Computed values

Within r²SCAN, Cl on O's site in Dy2O3 (Ia-3) (remark: this charge state isn't settled) is found to have a dNN(Cl–Dy) at q = 0 of 2.53 Å and a Cl off-site displacement, q = 0 of 0.34 Å.